First-principles data

gaseous SiH2Et, name: ethyldihydridosilicon
functional: binary-encounter-Bethe (BEB) theory on Hartree-Fock orbitals with an ωB97M-V threshold
remark: not checked against measurements
total electron impact ionisation cross-section at 50 eV: 9.52 Å²
total electron impact ionisation cross-section at 70 eV: 9.80 Å²
total electron impact ionisation cross-section at 100 eV: 9.29 Å²
total electron impact ionisation cross-section at 200 eV: 7.08 Å²
total electron impact ionisation cross-section at 500 eV: 4.02 Å²
total electron impact ionisation cross-section at 1000 eV: 2.40 Å²

H₂O adsorbed on the clean InAs(110) surface, not dissociated, surface concentration 0.64E14 cm-2
functional: ωB97M-V//r²SCAN+rVV10
remark: the same calculation in r2SCAN+rVV10 missed its lab check
adsorption energy (negative if bound): -0.84 eV

amorphous In-Ga-Zn-O (In:Ga:Zn = 2:1:1), H atom (of a hydroxyl; nearest O at 0.973 and 2.35 Å; its O has Ga at 1.94 Å (which has 4 O), Zn at 2.19 Å (5 O), Zn at 2.31 Å (4 O)) at interstitial H (charge +1; as a hydroxyl; nearest metals Zn at 2.4 Å, Ga at 2.5 Å, In at 2.7 Å, Zn at 2.8 Å and Ga at 3.1 Å)
functional: HSE06 on r²SCAN geometries
remark: such values missed their lab check, which had only other elements; a learned potential made the glass
electric quadrupole coupling constant C_Q of the ²H nucleus: 0.279 MHz
asymmetry parameter of the nuclear quadrupole interaction: 0.03

Ti₆Ge₅ (Ibam), after r2SCAN structural relaxation, unit cell with c < a < b
functional: DFT-HSE06
mean Fermi velocity vF: 2.30 ×10⁵ m/s

solid Si12H12O18 (SMILES O1[SiH]2O[SiH]3O[SiH]4O[SiH]1O[SiH]1O[SiH](O2)O[SiH]2O[SiH]5O[SiH](O[SiH](O2)O3)O[SiH](O[SiH](O5)O1)O4), molecular crystal, space group Pbca, 8 formula units per primitive cell
functional: rev-vdW-DF2
ρ: 1.866 g/cm³
length of the shortest crystallographic axis: 14.346 angstrom
second-longest unit-cell edge: 15.103 angstrom
maximum lattice parameter, max(a, b, c): 20.939 angstrom

gaseous BCl2(NCMe), name: (acetonitrile)dichloroboron
functional: ωB97M-V//ωB97X-D3(BJ)
remark: not checked against measurements
electron affinity E(optimized neutral) − E(optimized anion): 1.58 eV

V_O near the a-HfO₂/a-In₃GaZn₂O₈ interface, z = 5.5 Å into a-In₃GaZn₂O₈ (z = 0 at interface 2), bonding neighbors: 1 Ga, 1 In, 1 Zn
functional: DFT-HSE06
remark: one site in one model; one charge is only metastable; the glass itself may hold the carrier; a nearby site is lower; a lower state of another sort isn't counted; not converged with the cell's size; a lower structure may be missing; this method missed its lab check
vertical CTL (+1 → +2) referenced to the VBM of a-In₃GaZn₂O₈: 1.49 eV
structural relaxation energy after vertical charging, q = +1 to q = +2: 1.31 eV
ΔQ between the relaxed geometries of charge states +2 and +1: 8.5 amu^½ Å

α-aluminium oxide (R3̄c), interstitial N atom, charge +2, spin 1/2, about C1 symmetry, nucleus: O with 4 Al at 1.87 to 1.93 Å, 2.28 Å from the atom with the most spin
functional: r²SCAN on HSE06 geometries
remark: a lower, rearranged state exists; the sign means little, as η is near 1
¹⁷O quadrupolar coupling constant CQ: -2.53 MHz